Computed values

At the PBEsol level, a neutral Ni vacancy (site 3 of 5) in VNi14Ga (P4/mmm) (32-atom cell) shows a DOS near E_F (about ±0.4 eV) of 1.372 states/eV per atom, a DOS spin polarization near E_F of -35.91 %, a total spin magnetic moment of the cell of 9.359 μ_B and a largest local magnetic moment (spin contribution) of 0.717 μ_B. According to r2SCAN+SOC, neutral Si on the Mo site (site 1 of 2) in Nb2Mo3Si10 (Fmmm) (supercell of 45 atoms) has a DOS near E_F (about ±0.4 eV) of 0.206 states/eV per atom. According to r2SCAN+rVV10, In-site W in A15 Nb3In (1 in every 8 substituted) has a DOS near E_F (about ±0.4 eV) of 1.095 states/eV per atom. At the r2SCAN level, N-site S (next to 3 Ti and 3 V) in ZrTiVN3 (P3m1) (1 in every 12 substituted) shows a DOS near E_F (about ±0.4 eV) of 0.436 states/eV per atom.